First-principles data

PBEsol run on Na8TiSn3O12 [C2, no. 5] finished: maximum zone-centre vibrational frequency of the computational cell = 583.3 1/cm, mixing energy relative to Na2TiO3 and Na2SnO3 in the C2/c structure = 13.38 meV atom⁻¹
PBE+D3(BJ) run on In2SeTe [Cm, no. 8] finished: maximum zone-centre vibrational frequency of the computational cell = 207.4 1/cm